First-principles data

compound	symmetry	theory	ρ [g cm⁻³]	mean nearest-neighbor separation [angstrom]	lattice parameter a [angstrom]	lattice constant b [angstrom]	lattice parameter c [angstrom]	β (conventional cell) [degrees]
Pb4SSe2Te	Pm	r2SCAN+rVV10	7.878	2.949	4.417	4.373	12.51	90.60